{"formula": "low quartz (SiO₂)", "case": "complex formed by F at the O position and B at the Si position (F(O)–B(Si)), charge 0, C1 symmetry, atom: the defect's F, with 1 Si as neighbours", "xc": "DFT-r2SCAN", "on-site force constant along the stiffest axis (all other atoms fixed) [eV/Å²]": 35.6, "on-site IFC (intermediate axis, other atoms fixed) [eV/Å²]": 4.18, "lowest eigenvalue of the single-atom Hessian (all other atoms frozen) [eV/Å²]": 3.37}